Calculated properties

With r2SCAN, we obtain for Sr2Au4InSn3 (P-4m2) an electronic DOS at the Fermi energy of 0.38 per eV per atom.

With r2SCAN, we obtain for PtIr₂ (#71) an electronic DOS at the Fermi energy of 1.19 per eV per atom.

Calculations on NbTa₁₁ (#65) with r2SCAN yield an electronic DOS at the Fermi energy of 1.25 per eV per atom.

With r2SCAN, we obtain for Ga₂Ag₄Ba₃ (#12) an electronic DOS at the Fermi energy of 0.65 per eV per atom.

With r2SCAN, we obtain for FeMgLa₂Ca (#123) an electronic DOS at the Fermi energy of 0.63 per eV per atom.

Calculations on Mo₂N₃ (#8) with r2SCAN yield an electronic DOS at the Fermi energy of 0.035 per eV per atom.

With r2SCAN, we obtain for Y5Ni2Au2 (Cmce) an electronic DOS at the Fermi energy of 0.68 per eV per atom.

With r2SCAN, we obtain for Pd₄CaSi₂ (#136) an electronic DOS at the Fermi energy of 0.51 per eV per atom.